Computed values

## glassy zirconium strontium aluminum lanthanum oxynitride (Zr0.45Sr0.33Al0.17La0.05O0.813N0.498)
r2SCAN+rVV10 results
remark: a learned potential made the glass
harmonic vibrational heat capacity per unit mass at 500 K: 0.511 J/(g K)
harmonic vibrational heat capacity per unit mass at 600 K: 0.527 J/(g K)